Computed values

## NpKRbF₆ (P-31c, trigonal)
r²SCAN results
formation energy from the elements: -3.58 eV per atom